Calculated properties

monoclinic MgBe<sub>4</sub>TeSe<sub>4</sub> [No. 9], nitrogen atom occupying a selenium lattice site | r²SCAN+rVV10, against HSE06's band edges | nitrogen acceptor ionization energy 0.54 eV | min(E<sub>T</sub> − E<sub>V</sub>, E<sub>C</sub> − E<sub>T</sub>) for the deepest defect level 0.54 eV
triclinic BeInAl<sub>2</sub>AsSe<sub>4</sub> [No. 1], nitrogen atom occupying a selenium lattice site | r²SCAN+rVV10, against HSE06's band edges | nitrogen acceptor ionization energy 0.50 eV | min(E<sub>T</sub> − E<sub>V</sub>, E<sub>C</sub> − E<sub>T</sub>) for the deepest defect level 0.50 eV